Ru-Co-Al compound RuCoAl$_{2}$ in P4/mmm, (110) facet, t$_{film}$ = 8.2 Å; PBEsol; density of states within about 0.2 eV of the Fermi level 0.937 states/eV per atom
zinc cadmium oxide (ZnCdO$_{2}$) in P4/mmm, (110) facet, t$_{film}$ = 9.2 Å; PBE; density of states within about 0.2 eV of the Fermi level 0.047 states/eV per atom